First-principles data

Q: What does r2SCAN+U and HSE06 give for BaMn2O3 (Immm)?
A: The strongest infrared line is 224 cm-1, the strongest infrared line's intensity is 914 km/mol, the total infrared intensity is 3750 km/mol and the highest polar longitudinal frequency is 581 cm-1.

Task: estimate the r2SCAN+U and HSE06 result for Sr4V4O11 (Pm, #6).
Answer: strongest infrared line 326 cm-1, strongest infrared line's intensity 2499 km/mol, total infrared intensity 27684 km/mol and highest polar longitudinal frequency 788 cm-1

Task: estimate the DFT-r2SCAN result for MgGeF6 (R-3).
Answer: strongest infrared line 621 cm-1, strongest infrared line's intensity 684 km/mol, total infrared intensity 2116 km/mol and highest polar longitudinal frequency 715 cm-1

Task: estimate the r2SCAN and HSE06 result for LiGdO2 (Pnma, #62).
Answer: strongest infrared line 227 cm-1, strongest infrared line's intensity 872 km/mol, total infrared intensity 2947 km/mol and highest polar longitudinal frequency 703 cm-1

Task: estimate the DFT-r2SCAN result for CuGaSeS (Cc, #9).
Answer: strongest infrared line 340 cm-1, strongest infrared line's intensity 215 km/mol, total infrared intensity 820 km/mol and highest polar longitudinal frequency 367 cm-1

Q: What does r2SCAN+rVV10 and r2SCAN give for BaY2S4 (Cmcm, #63)?
A: The strongest infrared line is 205 cm-1, the strongest infrared line's intensity is 951 km/mol, the total infrared intensity is 3724 km/mol and the highest polar longitudinal frequency is 365 cm-1.

Task: estimate the r2SCAN+rVV10 and r2SCAN result for Mg2In2Se4S (P-3m1).
Answer: strongest infrared line 209 cm-1, strongest infrared line's intensity 1205 km/mol, total infrared intensity 2845 km/mol and highest polar longitudinal frequency 323 cm-1

Task: estimate the DFT-r2SCAN result for MgCrO4 (magnesium chromate) (Cmcm, #63).
Answer: strongest infrared line 844 cm-1, strongest infrared line's intensity 986 km/mol, total infrared intensity 3730 km/mol and highest polar longitudinal frequency 1053 cm-1